DFT results

Crystal, Symmetry, Case, Functional, Remark, Result
Hg1 Mg1 Se2, Pmn2_1, -, PBEsol, -, energy of formation -0.69 eV/atom
Nb1 Zn5 Zr4, P4/mmm, "neutral V_Zn defect (site 2 of 3), 40-atom cell", r2SCAN, -, density of states within about 0.4 eV of the Fermi level 0.547 states/eV per atom
Ge1 Nb1 Pt1, P2_1/m, "neutral V_Pt defect (next to 4 Ge), 36-atom cell, from the pure elements", r2SCAN+SOC, doubtful: it includes the strain energy of another functional's geometry, defect formation energy 1.29 eV
MnCo2Sn, Fm-3m, -, PBEsol+DMFT, -, largest lasting moment of a d shell in the paramagnet 3.516 μB; largest instantaneous moment of a d shell 3.671 μB
Au5 Ga2 Pd1 Sr2, P4mm, -, r2SCAN, doubtful: the cell and its end members may not have kept one structure, energy of mixing from SrAu3Ga and SrPd3Ga in the P4/nmm structure 1.493 meV/atom
Ge2 N1 Sc6, Fm-3m, -, PET-MAD-S 1.6 (machine-learned potential), -, energy of formation -0.89 eV/atom
Cu1 Pd2 V1(110), P4/mmm, 7.7 Å film, LDA, -, density of states within about 0.2 eV of the Fermi level 0.903 states/eV per atom
Au1 Cu5 Sn2, Amm2, -, MS2, -, density of states within about 0.4 eV of the Fermi level 0.269 states/eV per atom